| Formula | Space group | Theory | Remark | Phonon ω_min (imaginary modes negative) [cm⁻¹] | Highest phonon frequency ω_max [cm⁻¹] | Frequency of the uppermost LO branch as q → 0 [cm⁻¹] |
|---|---|---|---|---|---|---|
| BaNdFe2O5 | P4/mmm | r2SCAN+U | has imaginary modes | -435 | 660 | 603 |